Calculated properties

When SnCuPd2 in P4/mmm is calculated with DFT-HSE06, the atomic volume is 15.4 Å³ per atom.
We ran DFT-PBEsol on BiBa2Br in R-3m and found that its atomic volume is 41.6 Å³ per atom.
We ran r²SCAN+D3(BJ) on CSe2 in P42/mnm (at a pressure of 3 GPa) and found that its atomic volume is 24.0 Å³ per atom.
When LaPd2Al2 in P4/nmm is calculated with DFT-PBEsol, the atomic volume is 19.2 Å³ per atom.